Calculated properties

amorphous SiO2 surface at a coverage of 4.1 Si-CH3 groups per nm², O atom (in a molecule with no bond to the surface; bonded to C; one of 6 alike) of intact adsorbed dicobalt hexacarbonyl tert-butylacetylene, coverage 0.69 × 10¹⁴ cm⁻² by r2SCAN ΔSCF on r2SCAN+rVV10 geometries (remark: its lab check passed, but had no case like this; one small patch, and a learned potential made the glass) -> O 1s core-level binding energy (CLBE, from the surface's pre-adsorption vacuum level, aligned to one measured peak) 538.54 eV, E_B(O 1s) − E_B(substrate O 1s) 1.20 eV, initial-state component of the O 1s binding energy shift with respect to the substrate line 1.82 eV, core-hole screening contribution to the O 1s BE shift relative to the substrate signal -0.62 eV
hydroxylated m-HfO2(-111) slab with 2.3 singly coordinated and 2.3 bridge-bonded OH groups per nm² of surface, surface O atom (bonded to H and Hf, and to Si of the adsorbate; 0.1 Å above the adsorbate-free surface's top heavy atom) beside reacted SiCl2 (split into ClSi (on Hf and O) and Cl (on Hf)), coverage 0.76 × 10¹⁴ cm⁻² by HSE06 ΔSCF on r2SCAN+rVV10 geometries (remark: its lab check passed, but had no case like this; other products may be lower) -> O 1s core-level binding energy (CLBE, from the surface's pre-adsorption vacuum level, aligned to one measured peak) 538.06 eV, E_B(O 1s) − E_B(substrate O 1s) 2.87 eV